First-principles data

Task: estimate the DFT (r2SCAN) result for TiV4Al5 in P4/mmm, #123.
Answer: Ti 3d partial density of states at the Fermi level per eV per Ti atom 0.72, V 3d partial density of states at the Fermi level per eV per V atom 0.77 and Al 3p partial density of states at the Fermi level per eV per Al atom 0.12

Task: estimate the DFT (r2SCAN) result for Y6Al2N in Fm-3m.
Answer: Y 4d partial density of states at the Fermi level per eV per Y atom 1.09, Al 3p partial density of states at the Fermi level per eV per Al atom 0.14 and N 2p partial density of states at the Fermi level per eV per N atom 0.15

Q: What does DFT (r2SCAN) give for LaMn2C2 in Fddd?
A: The La 5d partial density of states at the Fermi level per eV per La atom is 0.49, the La 4f partial density of states at the Fermi level per eV per La atom is 0.077, the Mn 3d partial density of states at the Fermi level per eV per Mn atom is 0.79 and the C 2p partial density of states at the Fermi level per eV per C atom is 0.15.

Q: What does DFT (r2SCAN) give for Sc2Cu2Al in P4/mbm, #127?
A: The Sc 3d partial density of states at the Fermi level per eV per Sc atom is 1.07, the Cu 3d partial density of states at the Fermi level per eV per Cu atom is 0.095 and the Al 3p partial density of states at the Fermi level per eV per Al atom is 0.44.